{"compound": "gallium interstitial in methylated silica glass (SiCOH) with two methyls per three silicon atoms", "system": "charge q = +1, average of all cells", "method": "r²SCAN", "remark": "not checked against measurements; the glass is a bond-switching model", "migration barrier over 10 Å from the lowest-energy site [eV]": 0.72}
{"compound": "lithium interstitial in amorphous Zr2Al2O7", "system": "charge q = +1, average of all cells", "method": "HSE06 on r2SCAN geometries", "remark": "not checked against measurements; a learned potential made the glass", "migration barrier over 10 Å from the lowest-energy site [eV]": 2.06}
{"compound": "an extra Cu atom in amorphous SnO2", "system": "charge +2, mean over cells", "method": "HSE06 on r2SCAN geometries", "remark": "not checked against measurements; a learned potential made the glass", "migration barrier over 10 Å from the lowest-energy site [eV]": 2.54}
{"compound": "single K impurity atom in glassy SiOₓ with x = 1.5", "system": "charge q = +1, average of all cells", "method": "PBEsol on r2SCAN geometries", "remark": "not checked against measurements; the glass is a bond-switching model", "migration barrier over 10 Å from the lowest-energy site [eV]": 1.23}